Formula	Space group	Functional	net magnetic moment μ [μ_B/atom]	experiment
ZrOS	Pmmn, orthorhombic	DFT-PBE	0.00	-
Cu2SnBr6	R-3	vdW-DF3-opt2	0.00	-
Rb9Mn2Sb2Cl7	I4/mmm, tetragonal	r2SCAN+rVV10	0.00	-
RbNp2O6	P21/m, monoclinic	DFT (r2SCAN)	0.00	-
Sc5CuAs3	P63/mcm, hexagonal	DFT-PBE	0.00	-
EuO	P63/mmc, hexagonal	r2SCAN+rVV10	3.50	EuO (NaCl type, Fm-3m): saturation moment per atom = 3.5 μB (0 K)
Th3SiAs2	P4/nmm, tetragonal	DFT (r2SCAN)	0.00	-
Na6Si2O7	R-3, rhombohedral	DFT-PBEsol	0.00	-